DFT results

According to r2SCAN+rVV10, NbMoO5(ClO2) in P1 has an average volume per atom of 14.5 Å³/atom.

According to Boltzmann equation in PET-OMAD, on a structure that the potential relaxed and DFT didn't, rhombohedral Ru3Zr2Sb2 in R3m (temperature: 300) has an off-diagonal share of the lattice thermal conductivity at 300 K in an MLIP-based BTE calculation of 1 %, a 4ph share of the total scattering rate of heat-carrying phonons at 300 K (phonon BTE with an ML potential) of 5 % and a MFP below which phonons contribute 50% of κ_lat at 300 K (ML potential, BTE) of 31.1 nm.

According to r2SCAN+rVV10, Ti2NbB4Cl2 in P-3m1 has a solar absorption efficiency of a flat surface of 50 %, a Q_LSP (−ε′/ε″) at 633 nm of 0.00, a reflectance R at λ = 633 nm of 39 % and an absolute reflectance anisotropy between polarizations at 633 nm of 13 points.

According to r2SCAN, tetragonal CdHg2PdLi4 in I4/mmm has a calculated energy gap of 0.00 eV.

At the r2SCAN level, monoclinic sodium antimony disulfide in C2/c shows a m_h* along the heaviest direction of 0.913 mₑ, an energy separation to the next band at the valence band maximum of 0.83 eV and a largest effective mass of either carrier type along any direction of 6.50 mₑ.

According to r2SCAN, Ca3N5 in I4/mmm has an average volume per atom of 13.6 Å³/atom.

According to a constant relaxation time in r2SCAN with spin-orbit coupling, orthorhombic BiAgNa2 in Cmcm (temperature: 600, doping: 19) has a S (n_e = 10¹⁹ cm⁻³, T = 600 K, constant τ) of -299 μV/K and a thermoelectric power from the band structure alone for 10¹⁹ holes/cm³ at 600 K of 427 μV/K.

At the r2SCAN's bands fitted to HSE06's (with spin-orbit coupling) level, wurtzite beryllium oxide (temperature: 300, bands: hse06, carriers: holes, doping: 19) shows a HSE06+SOC band gap of the bands used of 9.57 eV.

At the r2SCAN+rVV10 level, tetragonal Ti3P in I-4 shows a net spin moment of 0.00 μB per atom.

At the phonons alone in r2SCAN, at 300 K level, CaHo3Ni4B16 in I4mm shows an electronic mean free path ℓ at T = 300 K calculated with r²SCAN of 10.6 nm.

At the anisotropic Eliashberg theory in r2SCAN level, Ba2Pt in R-3m shows an anisotropic Eliashberg T_c (r2SCAN) of 0.0 K.

At the r2SCAN level, tetragonal PtPdLi2H2 in P4/mmm shows an electron-phonon resistivity at 300 K of 3.3 uOhm cm.

According to r2SCAN, NaAu(CN)2 in R-3m has a calculated energy gap of 2.49 eV.

According to r2SCAN+rVV10, LiAlTe2 in I-42d has an orientation-averaged dn/dp of 14.48 10⁻³ per GPa, a maximum stress-optic coefficient of 40.8 per TPa, a maximum acousto-optic figure of merit M_2 for longitudinal waves of 11.64 10⁻¹⁵ s³/kg and a largest Brillouin scattering figure of merit n⁷p²/ρv of 297.5 10⁻⁹ m² s/kg.

According to r2SCAN+rVV10 with independent particles and HSE06's gap, rhombohedral SnNaI3 in R3c has an ε_∞ (IPA) of 5.83, a spread of the absorption onset energy E_onset between polarisations of 0.24 eV and a linear absorption coefficient at a wavelength of 589 nm of 2.62 per μm.

At the r2SCAN level, rhombohedral ZrScPS in R3m shows a ρ_calc of 4.51 g cm⁻³, an E_compound − E_competing phases of 66 meV/atom, an E_coh of 5.79 eV per atom and a density of states at the Fermi energy of 0.45 per eV per atom.